Simulation summary

Q: What does HSE06 hybrid DFT give for ThSi2-type yttrium disilicide?
A: The density of states N(E) averaged over approximately E_F ± 0.2 eV is 0.271 states/eV per atom.

Task: estimate the rVV10 result for niobium tungsten sulfide (NbW2S6) (space group #8).
Answer: density of states N(E) averaged over approximately E_F ± 0.2 eV 0.345 states/eV per atom

Q: What does SOGGA give for the La-Li-Al compound LaLi3Al2 (space group #191) (remark: doubtful: the cells may differ in a second way, such as a distortion that only some of them made, so their differences needn't come from the stated change)?
A: The density of states N(E) averaged over approximately E_F ± 0.2 eV is 0.706 states/eV per atom.

Q: What does DFT (PBEsol) give for ruthenium iridium palladium germanide (Ru4IrPdGe2) (space group #115)?
A: The density of states N(E) averaged over approximately E_F ± 0.2 eV is 0.596 states/eV per atom.